Simulation summary

1. As2 Mg5 Si1 (No. 166), (0001) surface plane: r2SCAN surface energy 0.53 J/m2